Simulation summary

| Crystal | Symmetry | Theory | Anisotropic Eliashberg Tc (r2SCAN) [K] | observed |
|---|---|---|---|---|
| CsSrHg4 | P6/mmm, hexagonal | anisotropic Eliashberg theory in r2SCAN | 1.3 | - |
| ScPt2Si | Cmcm | anisotropic Eliashberg theory in r2SCAN | 0.2 | - |
| Y2Mo2C3 | C2/m, monoclinic | anisotropic Eliashberg theory in r2SCAN | 0.0 | - |
| TaGeSi | P3_212, trigonal | anisotropic Eliashberg theory in r2SCAN | 4.7 | - |
| ordered Hf0.75Zr0.25N | R-3m, rhombohedral | anisotropic Eliashberg theory in r2SCAN | 12.8 | - |
| hafnium indium carbide MAX phase | - | anisotropic Eliashberg theory in r2SCAN | 0.0 | - |
| scandium monocarbide | Pnma, orthorhombic | anisotropic Eliashberg theory in r2SCAN | 1.2 | - |
| Tb4N3 | I4/mmm | anisotropic Eliashberg theory in r2SCAN | 0.3 | - |
| Ti8ON3 | C2/m | anisotropic Eliashberg theory in r2SCAN | 9.3 | - |
| In3Te2 | R-3m, rhombohedral | anisotropic Eliashberg theory in r2SCAN | 0.6 | - |
| AuPb3 | I-42m, tetragonal | anisotropic Eliashberg theory in r2SCAN | 4.8 | superconducting temperature = 4.4 K (tetragonal) |
| Ho2ZnSb4 | P-4m2, tetragonal | anisotropic Eliashberg theory in r2SCAN | 0.4 | - |
| rocksalt hafnium nitride | - | anisotropic Eliashberg theory in r2SCAN | 13.8 | superconducting temperature = 6.92 K (rocksalt) |
| Zr8C4O3 | C2/m, monoclinic | anisotropic Eliashberg theory in r2SCAN | 3.7 | - |
| Cu2HfIn | Fm-3m, cubic | anisotropic Eliashberg theory in r2SCAN | 0.0 | - |
| InZr4N3 | P6_3/mmc, hexagonal | anisotropic Eliashberg theory in r2SCAN | 0.3 | - |